C3H2K2O5 (space group No. 14); r2SCAN+rVV10; formation energy -1.3 eV/atom
Sc3IrO (space group Cmcm); r²SCAN; formation energy -1.8 eV/atom
TiZrHf6 (space group No. 38); r²SCAN; formation energy 0.0 eV/atom
AlSc3 (space group No. 221); r²SCAN; formation energy -0.3 eV/atom
AlMn3Ti2 (space group No. 123); r²SCAN; formation energy -0.2 eV/atom
NiPtCuIn (space group F-43m); r²SCAN; formation energy -0.2 eV/atom
HfMgSc2 (space group No. 160); r²SCAN; formation energy 0.0 eV/atom
Pd2ScSi3 (space group No. 12); r²SCAN; formation energy -0.6 eV/atom
Al2YbSe4 (space group No. 66); r²SCAN; formation energy -1.4 eV/atom
InSbBr4 (space group No. 15); r2SCAN+rVV10; formation energy -0.7 eV/atom
ZnIrRuHf (space group No. 47); r²SCAN; formation energy -0.6 eV/atom
V7Te12 (space group C2/m); r2SCAN+rVV10; formation energy -0.4 eV/atom
PuLa6O12 (space group No. 148); r2SCAN+U; formation energy -3.6 eV/atom
MnMg2LuH8 (space group No. 164); r²SCAN; formation energy -0.4 eV/atom
Ca2Zn3GaGe4 (space group P-4m2); r²SCAN; formation energy -0.3 eV/atom
Sc2BiCaO6 (space group No. 146); r²SCAN; formation energy -2.9 eV/atom